At the HSE06 (relaxed in HSE06) level, an O vacancy in amorphous Sn-Zn oxide (Sn:Zn = 1:2) (Fermi level at the conduction band minimum, against ½O2) (remark: a learned potential made the glass; not checked against measurements; some of its traps are shallow in r2SCAN, and may ionise in a larger cell) shows a site-to-site standard deviation of the formation energy in charge state 0 of 0.34 eV.
According to HSE06, O-vacancy defect in an a-In-Hf-O film composition of In:Hf = 5:1 (atomic) (EF − E_CBM = 0, Δμ = 0 with respect to ½O2) (remark: a learned potential made the glass; not checked against measurements) has a site-to-site standard deviation of the formation energy in charge state +2 of 0.52 eV.
According to HSE06, V_OH defect (one H inside an O vacancy) in a-In-Sn-Zn-O with In:Sn:Zn = 4:1:1 (n-type limit (EF at the CBM), references ½O2 and ½H2) (remark: a learned potential made the glass; not checked against measurements; some of its traps are shallow in r2SCAN, and may ionise in a larger cell; at some sites another trap is over 1 eV lower) has a site-to-site standard deviation of the formation energy in charge state -1 of 0.69 eV.
At the r2SCAN level, O-vacancy defect in an a-In-Ga-O film composition of In:Ga = 3:1 (atomic) (EF − E_CBM = 0, Δμ = 0 with respect to ½O2) (remark: a learned potential made the glass; not checked against measurements) shows a site-to-site standard deviation of the formation energy in charge state +2 of 0.48 eV.